* ordered CsSnI₀.₅Br₂Cl₀.₅ (space group No. 123), 1/1 SL: MS2 electron effective mass 0.13 electron masses
* Y3GaC (space group Pm-3m): optB88-vdW formation energy -0.57 eV per atom
* ordered Cs₀.₅Rb₀.₅CuS₂ (space group No. 38), 3/3 SL: r2SCAN mean distance from Rb to its 8 nearest neighbours 3.573 Å
* GeBrI, ultrathin sheet, two monolayers stacked with a 180° twist, iodine above bromine: LDA (remark: doubtful) ionization energy 6.64 eV
* ordered TaNbCTe₀.₅S₀.₅ (space group No. 25), 1/1 SL: PBEsol (remark: doubtful: it includes the strain energy of another functional's geometry) formation energy -0.38 eV per atom
* ordered TiMo₀.₅W₀.₅Se₄ (space group No. 187), 1/1 SL: LDA (remark: doubtful: it includes the strain energy of another functional's geometry) formation energy -0.82 eV per atom
* CdHg₂Se₃ (space group No. 5): PBEsol lattice constant a 7.262 Å, lattice constant b 4.300 Å, lattice constant c 9.744 Å, density 8.203 g/cm³, mean distance to the nearest neighbour 2.550 Å, β of the conventional cell 92.98 °
* Nb₂PSbS₂ (space group No. 8): PET-OMAD-S (machine-learned potential) formation energy -0.78 eV per atom
* MoSe2, sheet: PBE (remark: doubtful: it includes the strain energy of another functional's geometry) formation energy -0.64 eV per atom
* ordered Sn₀.₂₅Ge₀.₂₅Si₀.₅O₂ (space group No. 6), 2/2 SL: rigid-ion Morse (force field) volume 9.5 Å³ per atom
* Ti₄CN (space group No. 119): PBEsol lattice constant a 4.159 Å, lattice constant c 8.804 Å, density 4.744 g/cm³, mean distance to the nearest neighbour 2.057 Å, mean distance from Ti to its 3 nearest neighbours 2.075 Å
* SnS2, sheet, two layers, parallel, S over S: LDA ionization energy 6.91 eV
* Bi2Te2Se, sheet, two layers, turned 180°, Te over Te: PBE+D3(BJ) calculated band gap 0.68 eV
* ordered PbHf₀.₅Ti₀.₅N₂ (space group No. 26), 2/2 SL: PBEsol hole mass (harmonic mean over directions) 0.605 m_e, shear modulus (Hill average) 35.15 GPa, Young's modulus (Hill average) 92.22 GPa, Poisson's ratio (Hill average) 0.312, longitudinal speed of sound in a polycrystal 3.849 km/s, transverse speed of sound in a polycrystal 2.012 km/s
* SnSTe, ultrathin sheet, 2L, parallel, top-layer Te over bottom-layer S: r²SCAN+rVV10 calculated band gap 0.00 eV
* ErSc (space group No. 187): PET-OMat-S (machine-learned potential) volume 27.7 Å³ per atom
* nickel: PBEsol magnetic moment 0.63 μB per atom; vs experiment: saturation moment per atom = 0.61 μB (fcc, 0 K)
* Ga2PSb (space group R3m): PBE formation energy -0.21 eV per atom
* ZrSnSe₂S₂ (space group No. 10), 4/4 SL: PBE+D3(BJ) (remark: doubtful: the k-mesh, or the interpolation on it, may be too coarse) density of states within about 0.4 eV of the Fermi level 0.188 states/eV per atom
* Ti₂TaCrC₂ (space group No. 194): PET-OMat-S (machine-learned potential) shear modulus (Hill average) 108.2 GPa, Young's modulus (Hill average) 281.2 GPa, elastic constant C11 401.8 GPa, elastic constant C12 154.6 GPa, elastic constant C13 146.0 GPa, elastic constant C33 411.0 GPa
* Bi2Te2S, sheet, two layers, parallel, Te over Te: PBE+D3(BJ) electron affinity 4.43 eV
* ordered In₀.₅Ga₀.₅S₀.₅Se₀.₅, ultrathin sheet, two monolayers stacked with a 180° twist, sulfur above selenium: HSE06@PBE calculated smallest direct gap 2.138 eV
* ZrTaMo (space group No. 65), 1/1 SL: PBE density 10.82 g/cm³, mean distance to the nearest neighbour 2.720 Å, lattice constant a 4.946 Å, lattice constant b 13.85 Å, lattice constant c 3.297 Å, mean distance from Ta to its 14 nearest neighbours 3.132 Å
* La₂MnCoSiGe (space group No. 25), 1/1 SL: PBEsol density 6.949 g/cm³, mean distance to the nearest neighbour 2.563 Å, lattice constant a 4.103 Å, lattice constant b 4.105 Å, lattice constant c 6.986 Å, mean distance from Si to its 4 nearest neighbours 2.332 Å